Calculated properties

- SiF$_3$(ads) → SiF$_2$(ads) + F(ads) on Si-terminated TaSi$_2$(10$\bar{1}$2): harmonic transition-state theory on rev-vdW-DF2 (remark: this method missed its lab check on barriers) log10(k$_f$/s⁻¹) at 200 °C 9.0, log10(k$_f$/s⁻¹) at 300 °C 9.8, log10(k$_f$/s⁻¹) at 400 °C 10.4
- 3C-GaP, point defect Ga$_\text{i}$, charge +2, spin 1/2, about Td symmetry, nucleus: P with 4 Ga at 2.33 to 2.37 Å, 4.57 Å from the atom with the most spin, mean of 12 alike: DD-PBE0 on HSE06 geometries (remark: the isotropic part lacks core polarization) ³¹P isotropic hyperfine interaction a$_{iso}$ 10.2 MHz, b(³¹P) (A∥ = a + 2b) 2.17 MHz